At the r²SCAN level, ScB2C2 (Pbcn) shows a net magnetization of 0.00 μB per atom.
Measurements on MgTiO3 (geikelite, R-3) find a formation enthalpy of -1572.8 kJ/mol (298.15 K). According to r²SCAN+rVV10, lithium niobate-type MgTiO$_{3}$ has a heat of formation of -3.27 eV atom⁻¹.
According to r²SCAN, orthorhombic Ta$_{2}$NbN$_{3}$S$_{3}$ (Pmmn, #59) has a volumetric mass density of 6.08 g/cm^3 and a cohesive energy of the solid of 6.19 eV atom⁻¹.
According to r²SCAN, Pt5TlP (P4/mmm) has a heat of formation of -0.29 eV atom⁻¹.
According to r²SCAN+rVV10, tetragonal SrGaH$_{5}$ (P4/nmm, #129) has a heat of formation of -0.20 eV atom⁻¹.
According to r²SCAN, ScIrH3 (Cmcm) has a frequency of the highest optical mode at q = 0 neglecting LO–TO splitting of 1962 1/cm, a lowest optical phonon frequency of 117 1/cm and a frequency of H vibrating in phase with its periodic images of 1201 1/cm.
At the HSE06+D3 level, trigonal Li$_{2}$Ba$_{2}$SiH$_{2}$ (P$\bar{3}$m1, #164) shows a heat of formation of -0.49 eV atom⁻¹.
According to HSE06, orthorhombic Pb(HCO$_{2}$)$_{2}$ (P2$_{1}$2$_{1}$2, #18) has a calculated minimum direct energy gap of 5.47 eV.
According to r²SCAN, hexagonal ThNi$_{2}$Zn$_{3}$ (P6/mmm, #191) has a net magnetization of 0.00 μB per atom.
According to PBEsol, SmBiV2O8 (I-4m2) (remark: 4f moments left out) has a net magnetization of 0.00 μB per atom.
At the r²SCAN+rVV10 level, trigonal CsInSiF$_{6}$ (P3m1, #156) shows a V/N of 16.7 Å^3/atom.
According to PBEsol, rhombohedral Ba$_{4}$ThTi$_{3}$O$_{12}$ (R3m, #160) has a V/N of 14.3 Å^3/atom.